Simulation summary

Crystal; Space group; System; Functional; Remark; Result
cobalt aluminide; P213, cubic; -; DFT (PBEsol); -; V/N 12 Å^3/atom
MnNiGa4 intermetallic; P4/mmm, tetragonal; -; PET-OMat-S (machine-learned potential); -; formation enthalpy -0.2 eV/atom
Al2SeSCl2; Pm, monoclinic; +2.4% strain along the [010] axis, no transverse cell relaxation; r2SCAN+D3(BJ); -; "strong optical absorption onset E_onset at 10 μm⁻¹ 4.858 eV; optical reflectance for 589 nm light 12.03 %; optical constant n at 589 nm 2.062; absorption index k at 589 nm 0.000; optical constant n at 193 nm 2.544; absorption index k at 193 nm 1.619"
titanium tantalum carbide Ti3TaC3; Cmcm, orthorhombic; -1.6% isotropic strain within the (010) plane; PET-MAD-S 1.6 (machine-learned potential); -; "energy relative to the unstrained structure 8.289 meV atom⁻¹; average in-plane stress (tensile positive) -7.313 GPa"
SrBiFeSnO6; R3; -; MS2; not the ground state; maximum spin magnetic moment on a single atom 0.986 μB
NaICl2; P63/mmc, hexagonal; -; MACE-MPA-0 (machine-learned potential); -; "Voigt–Reuss–Hill shear modulus 3.87 GPa; polycrystalline Young's modulus (Hill) 10.50 GPa; c11 11.91 GPa; c12 3.85 GPa; c13 11.37 GPa; c33 71.16 GPa"
potassium hexafluorogermanate; P-3m1, trigonal; +2.4% isotropic strain within the (0001) plane; DFT (PBEsol); -; theoretical band gap 5.9 eV
magnesium cadmium mercury selenide MgCdHg2Se4; P3m1, trigonal; -; MS2; doubtful: it includes the strain energy of another functional's geometry; formation enthalpy -0.6 eV/atom